Calculated properties

Calculations on GaBN$_{2}$ in P$\bar{4}$m2 with PET-OMAD-S (machine-learned potential) (remark: doubtful: the cell and its end members may not have kept one structure) yield an energy of mixing from BN and GaN in the F-43m structure of 331.5 meV/atom.